| formula | space group | system | functional | result |
|---|---|---|---|---|
| CuFeBi | P4/nmm | +0.8% uniaxial strain parallel to [001] | PBEsol+SOC | DOS within ~0.2 eV of EF 0.451 states/eV per atom; maximum local spin moment 2.490 μ_B; largest absolute orbital contribution to an atom's magnetic moment 0.116 μ_B |
| Ba2TaO4 | I4/mmm | -1.6% uniaxial strain parallel to [001] | HSE | DOS within ~0.2 eV of EF 0.249 states/eV per atom; strain-induced change in total energy 2.229 meV per atom; uniaxial tensile stress (negative in compression) -2.489 GPa |
| Zr3Ru2Cu | P4/mmm | in the Zr3Fe2Cu lattice | TM | DOS within ~0.2 eV of EF 0.589 states/eV per atom |
| CePtSi | I41md | at 4.5 GPa | r²SCAN | DOS within ~0.2 eV of EF 1.425 states/eV per atom |